Computed values

[r²SCAN ΔSCF on r²SCAN+rVV10 geometries] bare (110) face of InP, surface In atom (bonded to 3 P, and to Si of the adsorbate; 0.2 Å below the adsorbate-free surface's top heavy atom) beside the adsorbed product of the step Si2Cl6 → SiCl3* + SiCl3* (SiCl3 = trichlorosilyl), adsorbed at a surface density of 0.68 × 10¹⁴ per cm² (remark: its lab check passed, but had no case like this; the product may have lower forms): In 3d5/2 relative binding energy (substrate line set to zero) = 0.08 eV, initial-state component of the In 3d5/2 binding energy shift with respect to the substrate line = -0.05 eV, final-state (screening) contribution to the In 3d5/2 binding energy shift from the substrate line = 0.13 eV
[HSE06 ΔSCF on r²SCAN+rVV10 geometries] hydroxylated (0001) surface of wurtzite ZnO with 5.6 bridging OH groups per nm², In atom (in CH3In; bonded to C, and to 3 O of the surface) of the adsorbed product of the step O-H* + O-InMe2* → (O)2InMe* + CH4 (earlier: InMe3 binds at O-H and loses Me as CH4), adsorbed at a surface density of 0.92 × 10¹⁴ per cm² (remark: not checked against measurements; the slab has an unscreened polarization field; the product may have lower forms): core-level shift (CLS) of In 3d5/2 relative to indium coordinated by 3 C in a free trimethylindium molecule = -2.82 eV